Computed values

substitutional As on the Al site near the interface of Al₂O₃ on cation-terminated In₀.₅Ga₀.₅As(001), 2.1 Å into the amorphous Al2O3 from interface 1, the upper cation-terminated (001) face of In0.5Ga0.5As against Al2O3, at a site bonded to 6 O by HSE06 hybrid DFT (remark: one site in one model; shallow levels aren't counted; includes a wider rearrangement of the stack) => stable charge across the gap of In0.5Ga0.5As 0.00 e